Simulation summary

Within DFT-PBEsol, Hf3TiCr2Si4 in Amm2 is found to have a density of states within about 0.2 eV of the Fermi level of 0.509 states/eV per atom.
Within DFT-PBEsol, gallium gold oxide (Ga3AuO6) in P-1, triclinic (in the Sc3AuO6 lattice) is found to have a mean electron effective mass of 0.20 electron masses.